First-principles data

Compound	Symmetry	Functional	Remark	Energy of mixing from InGeGaTe3 and InGeGaSe3 in the I4mm structure [meV/atom]
In2Ge2Ga2Te3Se3	Amm2	PBEsol	doubtful: the cell and its end members may not have kept one structure	15.97
In2Ge2Ga2Te5Se	Amm2	PBEsol	doubtful: the cell and its end members may not have kept one structure	14.16